DFT results

At the the spin-polarised Bethe-Salpeter equation (on G0W0's levels from HSE06) level, monoclinic BaSr2Y2Cu2PtO10 (space group Cm) shows a lowest crystal-field (d-d) exciton energy calculated with the BSE of 1.86 eV.